Computed values

According to DFT (r2SCAN), Zr₂ON₂ in P1 has a second-order elastic constant C45 of 7.5 GPa, a second-order elastic constant C46 of -1.3 GPa and a second-order elastic constant C56 of 0.7 GPa.